When the gas-phase dissociative electron attachment e⁻ + BCl2(NMe3) → BCl(NMe3) + Cl⁻ is calculated with CCSD(T)//ωB97X-D3(BJ) (remark: not checked against measurements), the thermochemical threshold E_th(0 K) is 0.75 eV.
When electron attachment to an isolated SO(OH)2 molecule with dissociation into neutral SO(OH) and the OH⁻ anion (parent molecule: sulfurous acid) is calculated with B2GP-PLYP-D3(BJ)//ωB97X-D3(BJ) (remark: not checked against measurements), the thermochemical threshold E_th(0 K) is 1.29 eV.
When the polar dissociation of an isolated ZrBr4 molecule to ZrBr3⁺ and Br⁻ by electron impact is calculated with PBE0-D3(BJ)//ωB97X-D3(BJ) (remark: not checked against measurements), the thermochemical threshold E_th(0 K) is 8.56 eV.
We ran r²SCAN-D4//ωB97X-D3(BJ) on dissociative ionization of gas-phase TaCl3Br by electron impact to give TaCl3⁺ + Br + 2e⁻ (remark: not checked against measurements) and found that its thermochemical threshold E_th(0 K) is 11.28 eV.
When the gas-phase dissociative electron attachment e⁻ + MoO2MeCl → MoO2Cl⁻ + CH3 is calculated with PBE0-D3(BJ)//ωB97X-D3(BJ) (remark: not checked against measurements; a ground state's spin is unsure), the thermochemical threshold E_th(0 K) is 0.47 eV.
We ran ωB97M-V//ωB97X-D3(BJ) on the gas-phase dissociative electron attachment e⁻ + ZrCl2(NMe2) → ZrCl2 + NMe2⁻ (remark: not checked against measurements) and found that its thermochemical threshold E_th(0 K) is 3.63 eV.
When the gas-phase dissociative ionization e⁻ + InH2(SiMe3) → InH2 + SiMe3⁺ + 2 e⁻ is calculated with B2GP-PLYP-D3(BJ)//ωB97X-D3(BJ) (remark: not checked against measurements), the thermochemical threshold E_th(0 K) is 8.87 eV.
When the gas-phase dissociative ionization e⁻ + SnEt3Cl → SnEt3 + Cl⁺ + 2 e⁻ is calculated with B2GP-PLYP-D3(BJ)//ωB97X-D3(BJ) (remark: not checked against measurements), the thermochemical threshold E_th(0 K) is 17.16 eV.